Relaxed structures from a DFT study of interstitial Si near the interface of Si4O5N2 on Si(001)

They can include metastable forms and reference structures, such as a clean host or a free molecule. Learned potentials proposed many of the starting structures, and made any amorphous part.

A periodic cell (H12N44O108Si309, charge +1, net moment 1 μB), relaxed in HSE06:
473
Lattice="11.5491 11.5491 0 -11.5491 11.5491 0 -0.5436 -0.5228 28.8671" pbc="T T T"
O -0.632 7.274 0.152
O -0.635 18.839 0.168
O -8.246 11.316 0.344
O -11.156 11.351 0.33
O 0.391 11.352 0.329
O 3.302 11.319 0.351
Si -1.251 11.415 0.518
Si 10.301 11.422 0.518
Si -2.244 3.829 0.572
O 5.156 6.03 0.618
Si -6.605 11.246 0.628
Si 4.942 11.247 0.64
Si -2.253 15.381 0.581
O 5.155 17.578 0.616
Si 2.196 3.565 0.66
Si -6.973 7.537 0.676
Si 4.578 7.537 0.682
Si 2.19 15.116 0.67
Si -6.366 14.841 0.826
Si 5.18 14.84 0.844
Si -2.071 7.442 0.992
Si 2.277 7.583 1.038
Si -2.077 18.996 1.005
Si 2.276 19.133 1.041
Si -9.702 11.35 1.138
Si 1.843 11.351 1.14
Si -1.986 13.334 1.829
Si 9.566 13.336 1.83
O -5.992 8.075 1.858
O 5.552 8.071 1.872
Si 1.798 5.522 2.042
Si -1.992 9.57 1.969
Si 9.555 9.576 1.972
Si 1.793 17.074 2.046
Si -6.067 13.009 2.133
Si 5.483 13.007 2.144
Si -6.08 16.783 2.055
Si 5.469 16.789 2.056
Si -2.162 5.514 2.224
Si -9.704 13.379 2.24
Si 1.84 13.378 2.245
Si -2.174 17.064 2.233
Si -6.014 9.665 2.298
Si 5.534 9.663 2.306
Si 1.817 9.42 2.394
Si 1.818 20.971 2.396
Si -3.969 13.267 3.267
Si 7.583 13.267 3.27
Si -0.188 1.857 3.421
Si -4.149 5.6 3.421
Si -0.146 5.557 3.435
Si -3.93 9.648 3.396
Si 7.619 9.649 3.399
Si -0.194 13.406 3.422
Si -4.158 17.149 3.429
Si -0.151 17.105 3.437
Si 3.649 5.558 3.52
Si -0.211 9.45 3.525
Si 3.648 17.11 3.521
Si -0.211 21.001 3.526
Si -7.847 13.271 3.637
Si 3.699 13.271 3.641
Si -7.858 9.565 3.75
Si 3.687 9.565 3.753
Si -4.047 7.606 4.708
Si 7.499 7.607 4.713
Si -4.051 15.193 4.74
Si 7.501 15.195 4.737
Si -0.192 7.493 4.82
Si -0.186 11.445 4.789
Si 11.366 11.446 4.79
Si -3.968 11.482 4.822
Si 7.584 11.481 4.824
Si -0.195 19.044 4.82
Si -0.17 3.701 4.865
Si 3.699 7.511 4.883
Si -7.847 15.231 4.923
Si -0.172 15.25 4.867
Si 3.701 15.233 4.923
Si 3.698 19.062 4.883
Si -7.906 11.448 5.059
Si 3.641 11.447 5.061
Si -2.141 7.529 6.139
Si -2.143 19.077 6.142
Si -2.133 3.695 6.165
Si 1.747 3.681 6.238
Si 1.736 7.53 6.191
Si -5.906 7.553 6.186
Si 5.641 7.552 6.19
Si -5.891 11.426 6.226
Si -2.073 11.442 6.194
Si 5.659 11.422 6.224
Si 9.479 11.441 6.196
Si -5.903 15.217 6.22
Si -2.136 15.246 6.166
Si 1.746 15.23 6.239
Si 5.649 15.22 6.215
Si 1.735 19.079 6.191
Si -9.88 11.432 6.258
Si 1.666 11.433 6.258
Si -2.128 5.625 7.539
Si -2.103 9.476 7.509
Si 1.712 9.473 7.535
Si 9.446 9.476 7.51
Si -2.129 17.174 7.544
Si 1.711 21.019 7.537
Si 1.722 1.78 7.612
Si -5.901 5.623 7.552
Si 1.749 5.624 7.579
Si -5.929 9.479 7.551
Si 5.619 9.478 7.554
Si -5.926 13.316 7.6
Si -2.096 13.34 7.571
Si 1.723 13.329 7.613
Si 5.629 13.315 7.589
Si 9.456 13.339 7.573
Si -5.898 17.17 7.555
Si 1.743 17.173 7.58
Si -4.013 5.626 8.943
Si -0.193 5.629 8.921
Si 3.701 5.627 8.915
Si -7.896 9.491 8.868
Si -4.008 9.49 8.907
Si -0.188 9.489 8.898
Si 3.65 9.494 8.869
Si 7.541 9.485 8.908
Si -7.877 13.307 8.923
Si -4.012 13.308 8.943
Si 3.684 13.303 8.911
Si 7.537 13.301 8.941
Si -0.195 17.178 8.927
Si 3.698 17.175 8.911
Si -0.19 21.03 8.901
Si -0.183 1.775 8.958
Si -0.186 13.331 8.955
Si -4.014 17.174 8.951
Si -7.89 7.587 10.248
Si 3.667 7.59 10.248
Si -4.03 3.678 10.266
Si -0.17 3.695 10.289
Si -4.018 7.578 10.271
Si -0.167 7.588 10.259
Si 7.535 7.579 10.278
Si -11.72 11.383 10.308
Si -7.89 11.382 10.273
Si -4.021 11.389 10.315
Si -0.169 11.392 10.305
Si 3.671 11.386 10.271
Si 7.527 11.383 10.317
Si -7.867 15.23 10.271
Si -4.024 15.227 10.278
Si -0.176 15.243 10.295
Si 3.681 15.222 10.257
Si -0.174 19.134 10.27
Si -2.111 3.626 11.598
Si 1.761 3.663 11.648
Si -2.081 7.617 11.607
Si 1.75 7.562 11.641
Si -5.966 7.653 11.597
Si 5.586 7.659 11.605
Si -5.985 11.398 11.644
Si -5.948 15.228 11.63
Si -2.11 15.189 11.621
Si 1.769 15.204 11.635
Si 5.598 15.221 11.619
Si 1.748 19.106 11.648
Si -2.085 19.151 11.626
Si -9.781 11.372 11.678
Si -2.086 11.406 11.674
Si 1.777 11.398 11.665
Si 5.57 11.383 11.657
Si 9.46 11.381 11.674
Si -2.083 5.612 12.793
Si -6.054 5.683 12.83
Si 5.542 5.693 12.836
Si -2.068 17.16 12.839
Si -2.103 1.748 13.043
Si 1.773 5.605 12.972
Si 1.836 9.478 13.036
Si -5.975 13.302 13.019
Si 5.563 13.302 13.011
Si 1.744 17.135 12.955
Si -9.745 9.458 13.073
Si -5.945 9.527 13.074
Si -2.093 9.501 13.057
Si 5.622 9.52 13.108
Si 9.449 9.487 13.074
Si -9.789 13.297 13.051
Si -2.098 13.309 13.066
Si 1.747 13.304 13.063
Si -4.047 5.743 14.01
Si -4.033 17.317 14.032
Si -0.216 16.98 14.248
Si -0.271 5.405 14.272
Si 3.71 5.676 14.308
Si -0.115 9.468 14.341
Si 3.676 17.218 14.301
Si -0.176 1.673 14.413
Si 7.484 13.246 14.366
Si -4.061 13.261 14.392
Si -7.867 13.354 14.432
Si 3.678 13.361 14.433
Si -0.149 20.953 14.391
Si -7.829 9.464 14.512
Si 3.716 9.466 14.518
Si 7.556 9.618 14.513
Si -4.005 9.662 14.463
Si -0.179 13.247 14.456
Si -4.182 3.829 15.287
Si -4.213 15.405 15.283
Si -0.046 7.428 15.51
Si -4.032 7.595 15.542
Si -0.114 18.901 15.529
Si -4.009 19.085 15.579
Si 3.623 3.806 15.731
Si 3.618 15.359 15.739
Si -0.253 3.541 15.848
Si -7.793 7.473 15.848
Si -11.733 11.293 15.802
Si -0.192 11.293 15.84
Si -7.811 11.446 15.817
Si 3.727 11.452 15.815
Si -0.259 15.162 15.839
Si -2.127 6.163 15.91
Si 3.755 7.476 15.863
Si -3.922 11.511 16.077
Si 7.612 11.524 16.064
Si -2.475 3.678 16.809
Si -1.901 8.456 16.801
Si -2.479 15.405 16.753
Si -5.919 15.994 16.793
Si 5.645 15.987 16.778
Si -2.057 18.62 16.775
Si -5.745 6.793 16.936
Si 5.798 6.795 16.95
Si 1.725 6.867 16.948
Si 1.709 18.423 16.92
Si 1.715 4.356 17.044
Si -9.805 11.735 17.011
Si 1.746 11.742 17.029
H -9.834 13.235 16.986
H 1.716 13.242 17.012
Si 1.715 15.92 17.067
Si -5.977 11.512 17.327
Si 5.556 11.507 17.323
N -2.262 5.312 17.408
N -2.258 16.971 17.422
Si -1.874 11.501 17.53
Si 9.677 11.495 17.468
O 8.244 14.167 17.782
O -3.258 14.296 17.763
O 1.388 7.847 18.226
O -6.19 10.127 18.238
O 5.333 10.116 18.217
O 1.397 19.386 18.217
O -5.509 15.5 18.337
O 6.055 15.494 18.321
N -1.798 7.813 18.423
O 9.463 10.226 18.449
N -5.915 12.905 18.427
N 5.603 12.883 18.45
N -1.794 19.182 18.409
O -1.301 1.101 18.52
O 1.985 3.7 18.523
O -5.226 7.031 18.469
O 6.301 6.98 18.502
O -1.28 12.69 18.538
Si -4.654 14.146 18.602
Si 6.846 14.112 18.628
O 1.998 15.267 18.552
O -2.138 10.351 18.668
Si -1.846 6.147 18.831
Si -1.856 17.56 18.956
Si -9.716 11.509 19.349
O -0.416 5.6 19.38
Si 1.83 11.512 19.369
Si -2.168 20.486 19.42
O -0.423 17.007 19.47
O -8.137 8.683 19.561
O 3.404 8.68 19.577
Si -2.208 9.017 19.586
Si 4.416 9.949 19.57
Si -7.141 9.965 19.568
N 3.538 11.444 19.641
N -8.004 11.47 19.608
Si 1.801 8.394 19.692
Si 1.808 19.93 19.677
Si -7.027 12.895 19.793
Si 4.513 12.862 19.827
N 1.031 1.497 19.933
Si -4.423 7.087 19.883
Si -4.409 18.623 19.892
Si -0.69 1.311 20.032
Si 1.9 3.049 20.011
N 7.797 8.68 20.022
N -10.366 9.997 20.03
N 1.048 13.056 19.954
Si 1.925 14.605 20.036
N -3.027 6.015 20.053
N -3.798 8.693 20.098
N 1.158 10.001 20.05
Si -0.676 12.893 20.051
O -4.146 13.857 20.099
O 7.349 13.878 20.131
N -3.065 17.487 20.136
N -8.092 14.093 20.569
N 3.478 14.082 20.592
O 1.356 7.132 20.681
O 1.354 18.666 20.67
O -1.169 20.574 20.745
Si 0.42 5.75 20.772
O 5.41 9.712 20.817
O 7.543 11.262 20.843
Si 0.441 17.269 20.822
O -1.424 2.479 20.885
O 1.268 4.322 20.903
H -5.44 6.777 20.888
H 6.134 6.848 20.932
O -1.197 9.068 20.886
O -6.189 9.737 20.852
O -4.027 11.257 20.888
O 10.611 11.534 20.905
O -0.92 11.575 20.942
O -1.408 14.059 20.911
O 1.325 15.864 20.968
Si -4.598 9.769 21.146
Si 7.011 9.752 21.085
Si -0.085 10.229 21.227
Si -0.094 21.736 21.171
N -6.202 12.748 21.338
Si 7.019 12.744 21.266
Si -4.521 12.761 21.254
N 5.341 12.698 21.372
Si -2.533 5.688 21.672
Si -2.532 17.215 21.745
N -0.809 5.907 21.995
N -0.797 17.444 22.038
O -2.916 4.188 22.139
H -8.667 12.089 22.081
H 2.863 12.101 22.117
Si -7.692 13.182 22.074
Si 3.86 13.174 22.103
Si -2.312 2.698 22.25
O -2.907 15.723 22.234
Si -2.298 14.235 22.281
O -3.477 6.718 22.5
O -3.579 13.247 22.468
O 7.97 13.246 22.468
O 7.306 9.274 22.614
O -3.461 18.258 22.561
O -4.3 9.279 22.666
O -10.992 10.355 22.654
O 0.584 10.407 22.693
Si -4.348 7.797 23.323
Si 7.219 7.823 23.331
O -5.928 7.391 23.372
O 5.634 7.438 23.379
O -1.408 2.479 23.563
O -7.608 13.601 23.646
O -1.384 13.979 23.578
H 1.222 4.717 23.718
Si -0.605 6.172 23.697
O 3.95 13.608 23.67
H 1.242 16.28 23.745
Si -0.592 17.726 23.731
O -0.748 7.75 24.076
Si -10.546 10.892 24.148
O -0.75 19.305 24.093
Si 1.022 10.905 24.199
H -4.487 4.36 24.35
N 0.834 5.453 24.291
O -8.325 8.08 24.345
N 0.85 17.013 24.319
O -1.931 5.546 24.412
O 3.23 8.092 24.351
O -9.048 11.501 24.361
O 2.523 11.5 24.401
H -4.469 15.933 24.352
O -1.913 17.102 24.453
O 0.028 0.555 24.566
Si -6.85 7.497 24.7
Si 4.71 7.518 24.705
O 0.058 12.108 24.658
Si -1.073 1.671 24.923
N -3.732 7.732 24.916
Si -7.969 12.591 24.914
Si 3.591 12.605 24.942
N -3.726 19.308 24.931
Si -1.07 13.214 24.963
N 0.882 9.484 25.137
N 0.88 21.044 25.125
N -4.445 4.942 25.173
N -4.437 16.511 25.178
Si -3.173 6.078 25.309
Si -3.168 17.649 25.323
O -6.948 6.018 25.39
O 4.611 6.035 25.387
Si -0.64 8.752 25.353
O -6.644 11.807 25.415
O 4.92 11.832 25.442
Si -0.64 20.313 25.363
Si -9.356 8.501 25.546
O -1.765 9.901 25.458
O 9.788 9.916 25.465
Si 2.194 8.49 25.554
O -2.342 12.456 25.616
O 9.21 12.469 25.597
N -6.178 8.608 25.829
N 5.374 8.626 25.841
Si 1.334 5.533 25.945
O -0.53 2.76 25.974
Si -4.497 8.824 26.034
N -4.283 10.546 26.035
N 7.271 10.56 26.05
O -0.569 14.334 26
Si 1.342 17.099 25.973
Si 7.054 8.839 26.052
O -8.503 13.502 26.137
Si -5.813 5.14 26.18
O 1.796 7.058 26.199
O 3.038 13.514 26.155
Si -5.809 16.7 26.179
O 1.8 18.628 26.217
Si -2.654 11.006 26.263
Si 8.9 11.025 26.262
O 2.467 4.459 26.37
O 2.473 16.025 26.405
O -0.657 7.901 26.72
O 2.95 9.349 26.68
O -8.592 9.369 26.66
Si -5.631 11.461 26.654
Si 5.926 11.471 26.678
O -0.654 19.47 26.736
N -6.451 15.231 26.802
N 5.096 15.226 26.817
N -2.674 6.151 26.928
N -2.674 17.722 26.944
N -0.005 5.237 26.993
Si -8.147 14.844 27.01
Si 3.401 14.85 27.034
N -0.001 16.806 27.014
Si -7.1 9.093 27.183
Si 4.449 9.097 27.195
Si -0.403 3.599 27.343
O -5.089 12.844 27.3
O 6.475 12.848 27.332
O -5.245 6.027 27.424
Si -1.087 6.499 27.416
Si -0.406 15.17 27.364
O -5.245 17.58 27.431
Si -1.087 18.067 27.432
O -4.089 8.372 27.545
O 7.451 8.384 27.564
Si -3.91 6.791 27.937
N -6.459 10.533 27.885
N 5.088 10.539 27.898
O -2.329 11.007 27.855
O 9.23 11.034 27.854
Si -5.481 14.298 27.932
Si 6.067 14.302 27.953
Si -3.916 18.35 27.951
O 0.707 2.839 28.223
O -7.18 7.894 28.245
O 0.711 14.395 28.223
O -1.683 3.567 28.294
O 4.384 7.898 28.258
O -1.668 15.155 28.338
O -4.133 3.434 28.521
H 1.219 7.288 28.545
O -4.122 14.963 28.497
H 1.216 18.841 28.55
N -8.366 14.552 28.727
N 3.181 14.551 28.747

A periodic cell (H12N44O108Si309), relaxed in HSE06:
473
Lattice="11.5491 11.5491 0 -11.5491 11.5491 0 -0.5436 -0.5228 28.8671" pbc="T T T"
O -0.631 7.274 0.156
O -0.635 18.837 0.165
O -8.247 11.316 0.346
O -11.156 11.351 0.329
O 0.391 11.351 0.328
O 3.302 11.319 0.351
Si -1.25 11.415 0.52
Si 10.301 11.421 0.519
Si -2.244 3.829 0.572
O 5.156 6.031 0.617
Si -6.605 11.247 0.632
Si 4.942 11.248 0.64
Si -2.252 15.38 0.579
O 5.153 17.578 0.617
Si 2.195 3.565 0.661
Si -6.974 7.536 0.678
Si 4.578 7.538 0.682
Si 2.19 15.115 0.67
Si -6.368 14.841 0.828
Si 5.179 14.84 0.844
Si -2.07 7.442 0.996
Si 2.278 7.582 1.039
Si -2.076 18.995 1.004
Si 2.276 19.131 1.044
Si -9.703 11.35 1.139
Si 1.843 11.35 1.14
Si -1.985 13.334 1.829
Si 9.567 13.336 1.83
O -5.99 8.074 1.857
O 5.556 8.073 1.868
Si 1.798 5.522 2.043
Si -1.991 9.57 1.971
Si 9.556 9.575 1.972
Si 1.794 17.072 2.048
Si -6.066 13.01 2.134
Si 5.483 13.008 2.144
Si -6.08 16.784 2.054
Si 5.469 16.788 2.058
Si -2.161 5.512 2.225
Si -9.705 13.379 2.241
Si 1.84 13.377 2.245
Si -2.172 17.063 2.231
Si -6.013 9.663 2.3
Si 5.534 9.664 2.307
Si 1.817 9.42 2.395
Si 1.817 20.971 2.397
Si -3.967 13.266 3.267
Si 7.585 13.268 3.27
Si -0.188 1.858 3.422
Si -4.149 5.599 3.422
Si -0.145 5.556 3.437
Si -3.928 9.646 3.397
Si 7.62 9.649 3.4
Si -0.193 13.405 3.423
Si -4.155 17.148 3.428
Si -0.151 17.105 3.438
Si 3.651 5.557 3.521
Si -0.21 9.449 3.526
Si 3.649 17.109 3.523
Si -0.211 21.001 3.527
Si -7.847 13.271 3.637
Si 3.699 13.271 3.641
Si -7.858 9.564 3.751
Si 3.688 9.564 3.753
Si -4.046 7.604 4.71
Si 7.501 7.606 4.712
Si -4.049 15.192 4.74
Si 7.502 15.195 4.74
Si -0.192 7.492 4.822
Si -0.186 11.443 4.789
Si 11.366 11.446 4.79
Si -3.965 11.48 4.822
Si 7.587 11.482 4.824
Si -0.194 19.043 4.821
Si -0.169 3.701 4.867
Si 3.7 7.51 4.884
Si -7.846 15.23 4.924
Si -0.172 15.249 4.868
Si 3.702 15.232 4.925
Si 3.699 19.061 4.885
Si -7.905 11.447 5.058
Si 3.642 11.446 5.06
Si -2.14 7.527 6.143
Si -2.141 19.076 6.143
Si -2.132 3.695 6.168
Si 1.749 3.68 6.24
Si 1.737 7.529 6.193
Si -5.905 7.551 6.188
Si 5.644 7.551 6.19
Si -5.888 11.423 6.224
Si -2.071 11.439 6.196
Si 5.661 11.423 6.221
Si 9.48 11.442 6.197
Si -5.9 15.216 6.22
Si -2.134 15.245 6.168
Si 1.747 15.228 6.24
Si 5.65 15.219 6.217
Si 1.735 19.078 6.192
Si -9.879 11.432 6.257
Si 1.666 11.431 6.257
Si -2.126 5.624 7.545
Si -2.101 9.474 7.513
Si 1.713 9.472 7.535
Si 9.448 9.476 7.511
Si -2.127 17.173 7.545
Si 1.712 21.02 7.536
Si 1.725 1.779 7.613
Si -5.898 5.622 7.554
Si 1.75 5.623 7.582
Si -5.927 9.479 7.552
Si 5.624 9.48 7.55
Si -5.92 13.312 7.596
Si -2.094 13.338 7.573
Si 1.723 13.325 7.613
Si 5.63 13.314 7.589
Si 9.458 13.339 7.577
Si -5.895 17.169 7.554
Si 1.745 17.171 7.581
Si -4.013 5.625 8.948
Si -0.19 5.628 8.927
Si 3.705 5.626 8.914
Si -7.896 9.491 8.867
Si -4.008 9.487 8.91
Si -0.186 9.484 8.903
Si 3.656 9.495 8.863
Si 7.543 9.486 8.908
Si -7.869 13.303 8.917
Si -4.009 13.305 8.944
Si 3.683 13.302 8.91
Si 7.536 13.302 8.942
Si -0.193 17.176 8.929
Si 3.699 17.174 8.913
Si -0.188 21.032 8.902
Si -0.18 1.778 8.961
Si -0.185 13.327 8.958
Si -4.011 17.173 8.952
Si -7.886 7.588 10.247
Si 3.67 7.594 10.239
Si -0.17 -0.165 10.309
Si -4.031 3.676 10.27
Si -0.164 3.695 10.296
Si -4.017 7.578 10.276
Si -0.162 7.585 10.268
Si 7.536 7.579 10.278
Si -7.888 11.381 10.272
Si -4.019 11.387 10.319
Si -0.169 11.388 10.309
Si 3.67 11.384 10.268
Si 7.528 11.384 10.317
Si -7.861 15.223 10.263
Si -4.022 15.225 10.278
Si -0.173 15.24 10.296
Si 3.683 15.218 10.256
Si -0.171 19.135 10.27
Si -2.111 3.638 11.6
Si 1.779 3.669 11.641
Si -5.967 7.647 11.6
Si -2.081 7.603 11.612
Si 1.766 7.555 11.636
Si 5.587 7.658 11.601
Si -5.985 11.394 11.646
Si -5.945 15.227 11.628
Si -2.107 15.185 11.62
Si 1.772 15.203 11.635
Si 5.595 15.224 11.619
Si 1.752 19.106 11.648
Si -2.083 19.152 11.625
Si -9.779 11.375 11.678
Si -2.086 11.396 11.682
Si 1.778 11.393 11.667
Si 5.568 11.383 11.654
Si 9.46 11.387 11.677
Si -2.071 5.61 12.811
Si -6.041 5.681 12.837
Si 5.555 5.692 12.835
Si -2.058 17.158 12.836
Si -2.105 1.755 13.044
Si 1.787 5.603 12.969
Si 1.832 9.47 13.034
Si -9.789 13.303 13.046
Si -5.973 13.301 13.018
Si 5.562 13.301 13.006
Si 1.75 17.135 12.956
Si -9.742 9.458 13.073
Si -5.941 9.523 13.076
Si -2.094 9.49 13.065
Si 5.621 9.519 13.104
Si 9.45 9.489 13.072
Si -2.097 13.305 13.067
Si 1.747 13.302 13.063
Si -4.037 5.75 14.031
Si -4.021 17.315 14.026
Si -0.21 16.981 14.244
Si -0.243 5.424 14.259
Si 3.724 5.675 14.295
Si 3.682 17.218 14.295
Si -0.173 1.687 14.413
Si -0.113 9.454 14.35
Si 7.476 13.246 14.366
Si -4.061 13.261 14.394
Si -7.867 13.357 14.43
Si 3.679 13.363 14.432
Si -0.148 20.957 14.389
Si -7.827 9.459 14.512
Si 3.716 9.461 14.514
Si 7.556 9.617 14.51
Si -4.009 9.652 14.475
Si -0.179 13.244 14.458
Si -4.189 3.826 15.285
Si -4.215 15.406 15.278
Si -0.058 7.418 15.513
Si -0.114 18.903 15.525
Si -4.017 7.593 15.563
Si -4.008 19.082 15.572
Si 3.619 3.812 15.727
Si 3.617 15.363 15.737
Si -0.26 3.57 15.822
Si -7.791 7.467 15.85
Si -11.734 11.302 15.796
Si -0.196 11.286 15.833
Si -7.81 11.445 15.813
Si 3.725 11.449 15.81
Si -0.26 15.162 15.834
Si -2.14 6.051 15.895
Si 3.756 7.47 15.856
Si -3.92 11.507 16.072
Si 7.609 11.521 16.06
Si -2.481 15.405 16.747
Si -2.487 3.67 16.816
Si -1.918 8.381 16.781
Si -5.923 15.995 16.787
Si 5.643 15.988 16.777
Si -2.058 18.62 16.768
Si -5.741 6.796 16.943
Si 5.796 6.795 16.939
Si 1.718 6.875 16.938
Si 1.709 18.422 16.913
Si 1.704 4.362 17.035
Si -9.804 11.735 17.006
Si 1.742 11.739 17.022
H -9.828 13.235 16.989
H 1.718 13.238 17.013
Si 1.711 15.921 17.059
Si -5.974 11.511 17.323
Si 5.552 11.5 17.32
N -2.259 16.972 17.417
N -2.297 5.286 17.456
Si -1.875 11.479 17.524
Si 9.675 11.498 17.461
O 8.23 14.135 17.775
O -3.256 14.3 17.765
O 1.397 7.839 18.233
O -6.191 10.13 18.241
O 5.324 10.11 18.218
O 1.398 19.385 18.214
O -5.509 15.502 18.332
O 6.045 15.484 18.321
N -1.813 7.796 18.432
O 9.465 10.229 18.447
N -5.915 12.906 18.426
N -1.795 19.183 18.404
O -1.302 1.099 18.521
O 1.976 3.706 18.519
O -5.249 7.022 18.491
O 6.302 6.983 18.494
O -1.281 12.679 18.53
N 5.597 12.872 18.453
O 1.991 15.268 18.548
Si -4.654 14.147 18.598
Si 6.838 14.104 18.624
O -2.143 10.354 18.682
Si -1.866 6.135 18.847
Si -1.857 17.562 18.95
Si -9.718 11.512 19.343
O -0.43 5.595 19.396
Si 1.824 11.507 19.362
Si -2.167 20.487 19.414
O -0.427 17.008 19.468
O -8.138 8.686 19.565
O 3.402 8.675 19.595
Si -2.212 9.008 19.578
Si 4.41 9.945 19.573
Si -7.142 9.968 19.569
N 3.531 11.439 19.646
N -8.007 11.473 19.61
Si 1.797 8.389 19.696
Si 1.808 19.93 19.672
Si -7.029 12.898 19.787
Si 4.507 12.856 19.826
N 1.028 1.499 19.933
Si -4.432 7.088 19.894
N 1.044 13.054 19.949
Si -4.41 18.626 19.883
Si -0.693 1.312 20.029
Si 1.895 3.054 20.005
N 7.797 8.682 20.019
N -10.368 9.998 20.028
N 1.152 9.998 20.049
Si -0.681 12.887 20.042
Si 1.92 14.602 20.029
N -3.041 6.017 20.08
N -3.804 8.693 20.103
O -4.149 13.859 20.098
O 7.337 13.882 20.134
N -3.066 17.491 20.132
N -8.096 14.097 20.564
N 3.473 14.08 20.589
O 1.348 7.132 20.691
O 1.353 18.666 20.669
O -1.171 20.575 20.743
Si 0.413 5.749 20.777
O 5.41 9.712 20.817
O 7.541 11.264 20.844
Si 0.441 17.269 20.817
O -1.431 2.477 20.886
O 1.267 4.322 20.908
H -5.444 6.792 20.912
H 6.135 6.851 20.926
O -1.204 9.065 20.887
O -6.193 9.743 20.857
O -4.03 11.259 20.894
O 10.611 11.536 20.908
O -0.92 11.576 20.948
O -1.412 14.056 20.904
O 1.322 15.863 20.965
Si -4.6 9.77 21.146
Si 7.011 9.753 21.081
Si -0.092 10.224 21.222
Si -0.095 21.737 21.167
Si 7.012 12.745 21.265
N -6.207 12.753 21.336
Si -4.526 12.764 21.252
N 5.333 12.693 21.375
Si -2.539 5.686 21.686
Si -2.533 17.215 21.738
N -0.813 5.902 22.007
N -0.797 17.445 22.035
H -8.674 12.095 22.08
H 2.853 12.104 22.117
Si -7.697 13.186 22.067
Si 3.852 13.173 22.099
O -2.919 4.186 22.157
O -2.904 15.724 22.231
Si -2.318 2.694 22.251
Si -2.3 14.233 22.273
O -3.475 6.711 22.531
O 7.962 13.244 22.469
O -3.584 13.252 22.467
O 7.307 9.273 22.611
O -3.462 18.253 22.563
O -4.304 9.281 22.67
O -10.994 10.354 22.654
O 0.581 10.399 22.691
Si -4.349 7.801 23.33
Si 7.218 7.822 23.326
O -5.929 7.393 23.38
O 5.632 7.438 23.378
O -1.41 2.47 23.562
O -7.611 13.602 23.643
O -1.387 13.978 23.573
H 1.242 4.74 23.711
Si -0.606 6.171 23.703
O 3.944 13.608 23.668
H 1.259 16.299 23.733
Si -0.593 17.725 23.727
O -0.753 7.75 24.081
Si -10.546 10.891 24.145
O -0.752 19.305 24.091
Si 1.019 10.902 24.193
N 0.835 5.456 24.296
O -8.327 8.081 24.35
H -4.471 15.933 24.35
N 0.849 17.013 24.318
H -4.488 4.369 24.352
O -1.925 5.546 24.431
O 3.228 8.091 24.353
O -9.048 11.5 24.362
O 2.52 11.498 24.402
O -1.911 17.102 24.455
O 0.029 0.552 24.572
Si -6.851 7.499 24.706
Si 4.708 7.518 24.704
O 0.054 12.105 24.653
Si -1.074 1.67 24.924
N -3.735 7.737 24.926
Si -7.97 12.594 24.911
Si 3.588 12.604 24.939
N -3.728 19.308 24.928
Si -1.071 13.213 24.957
N 0.88 9.485 25.139
N 0.879 21.043 25.125
N -4.446 4.946 25.178
N -4.438 16.51 25.177
Si -3.174 6.084 25.315
Si -3.169 17.65 25.32
O -6.95 6.021 25.398
O 4.611 6.035 25.386
Si -0.642 8.753 25.356
O -6.646 11.811 25.417
O 4.917 11.831 25.44
Si -0.641 20.313 25.361
Si -9.359 8.501 25.549
O -1.767 9.903 25.462
O 9.785 9.915 25.464
Si 2.193 8.491 25.556
O -2.342 12.458 25.616
O 9.21 12.468 25.602
N -6.181 8.613 25.835
N 5.372 8.626 25.84
Si 1.334 5.535 25.949
O -0.53 2.761 25.974
Si -4.5 8.827 26.042
Si 7.053 8.839 26.049
N -4.285 10.549 26.039
N 7.269 10.56 26.049
O -0.563 14.331 25.994
Si 1.341 17.098 25.971
O -8.504 13.505 26.135
Si -5.814 5.143 26.184
O 1.797 7.061 26.206
O 3.038 13.513 26.155
Si -5.809 16.7 26.178
O 1.798 18.627 26.219
Si -2.655 11.009 26.265
Si 8.899 11.023 26.263
O 2.468 4.462 26.375
O 2.471 16.024 26.403
O -0.657 7.904 26.724
O -8.597 9.369 26.664
O 2.95 9.353 26.68
Si -5.634 11.463 26.655
Si 5.924 11.471 26.676
O -0.654 19.47 26.734
N -6.452 15.232 26.802
N 5.095 15.227 26.817
N -2.676 6.157 26.935
N -2.676 17.723 26.941
N -0.007 5.239 26.995
Si -8.148 14.844 27.011
Si 3.4 14.85 27.033
N -0.004 16.804 27.01
Si -7.105 9.095 27.187
Si 4.448 9.098 27.195
Si -0.404 3.6 27.342
O -5.091 12.846 27.301
O 6.472 12.848 27.329
O -5.246 6.029 27.43
Si -1.088 6.501 27.42
Si -0.406 15.167 27.36
O -5.245 17.581 27.43
Si -1.088 18.066 27.429
O -4.095 8.376 27.553
O 7.45 8.384 27.562
Si -3.912 6.794 27.944
N -6.462 10.536 27.887
N 5.088 10.539 27.897
O -2.329 11.01 27.856
O 9.228 11.029 27.854
Si -5.482 14.3 27.934
Si -3.916 18.351 27.95
Si 6.066 14.302 27.953
O 0.706 2.841 28.223
O -7.184 7.895 28.247
O 0.71 14.396 28.223
O -1.685 3.567 28.292
O 4.382 7.897 28.255
O -1.672 15.148 28.329
O -4.134 3.433 28.521
H 1.22 7.285 28.546
O -4.125 14.965 28.5
H 1.217 18.838 28.552
N -8.367 14.551 28.728
N 3.18 14.551 28.746
